DFT results

silicon, Li interstitial, tetrahedral Td center with net charge +1
functional: RPBE at r²SCAN's lattice
average Li–Si bond length (4 bonds of the defect Li, 64-site supercell, single k-point): 2.441 Å